Simulation summary

[GGA-PBE] Mg4CdSe5 in R3m: C13 = 29.76 GPa, C33 = 75.89 GPa, C44 = 13.89 GPa, Poisson's ratio (Voigt–Reuss–Hill average) = 0.342, longitudinal sound speed in the polycrystalline material = 4.269 km/s, transverse sound velocity vt of the polycrystalline aggregate = 2.092 km/s
[GGA-PBEsol] rhombohedral ZnSiN₂ (zinc silicon nitride) in R3m, rhombohedral: C13 = 97.81 GPa, C33 = 372.7 GPa, C44 = 76.85 GPa